Simulation summary

iPrOH adsorbed on amorphous SiO2 with 2.1 OSiMe3 and 2.1 OH per nm², adsorbed without dissociation, 0.69/nm²; r²SCAN+rVV10 (remark: distant slab atoms move, so it may depend on the cell's size; one small patch, and a learned potential made the glass; the surface is metastable, as it has a lower form); d_min(H···O) for O-H···O hydrogen bonds donated by the surface: 1.63 Å; maximum change in C–O bond length upon adsorption: 0.013 Å; maximum change in O–H bond length upon adsorption: 0.012 Å